PBEsol on r²SCAN geometries predicts that the recoil ejection of GeH from the surface of Si0.5Ge0.5(100), with OH on each dimer's Si and H on its Ge, on alternate sides of the row (kick along the outward normal to the group GeH as a whole, which has 1 Ge-Ge and 2 Ge-Si bonds to the surface and whose Ge lies 2.12 Å below the highest atom, 1.22 nm² cell at 0 K) (remark: not checked against measurements) has a ΔE for removal of neutral GeH to infinity (all atoms frozen) of 6.01 eV.
DFT-r2SCAN gives the recoil ejection of F from the surface of hydrogen-terminated silicon (100)-(2×1) with singly capped dimer atoms and 6.8 × 10¹⁴ cm⁻² of fluorine in place of hydrogen (outermost F atom with 1 F-Si bond to the surface, recoil along the outward surface normal, 1.18 nm² cell, 0 K) (remark: this method missed its lab check on differences between elements' cohesive energies) a frozen-geometry removal energy E_rem of neutral F of 5.72 eV.